Computed values

a single Cr adatom on Ta(100) was studied in r²SCAN+rVV10 (remark: functionals disagree on its spin), where its distance to the nearest Ta atom (at the easiest hop's saddle) equals 2.34 Å, its height above the clean surface's outermost atom (at the easiest hop's saddle) equals 1.10 Å, its Bader charge (at the easiest hop's saddle) equals -0.15 e and its magnitude of its Hirshfeld spin moment (at the easiest hop's saddle) equals 2.79 μB.